| crystal | system | method | remark | result |
|---|---|---|---|---|
| Ti substituting for W at the (211) twin boundary in C11b WSi₂ | one segregated atom for every 0.85 nm² of boundary | r2SCAN | not checked against measurements | energy of the solute at its most stable segregation site minus that on a substitutional site in bulk WSi₂ -0.49 eV |
| Cu substituting for W at the coincidence interface of tetragonal WSi2(110) with Ti-terminated TiN(111) | substituting on the most open W site, one solute atom per 0.71 nm², matched at 4:9 surface cells, rotated by 0.2°, TiN strained by 1.2% and 0.4% | r2SCAN | not checked against measurements; an idealized interface, with no sites tried inside the TiN | energy change on moving the solute from a substitutional site in bulk WSi₂ to the segregation site -2.44 eV |